Within DFT-PBEsol, ordered Mg₀.₅Zn₀.₅O (R3m, No. 160) (+1.5% biaxial strain in the (0001) plane) is found to have a min. optical phonon freq. at Γ (imag. as negative) of 120.0 1/cm.